Calculated properties

| Crystal | Symmetry | Functional | Remark | DOS near E_F (about ±0.4 eV) [states/eV per atom] | Degree of spin polarisation around E_F [%] | Largest atomic spin magnetic moment [μB] |
|---|---|---|---|---|---|---|
| tetragonal MnCoNi2 | #123 | SCAN+rVV10 | doubtful: it relaxed to a cell whose proportions differ from the given one's by over 8% | 0.561 | -35.17 | 3.611 |